Calculations on RbLiBe2F6 (P1) with r2SCAN+rVV10 (remark: without LO-TO splitting) yield a top optical phonon of 923 cm⁻¹.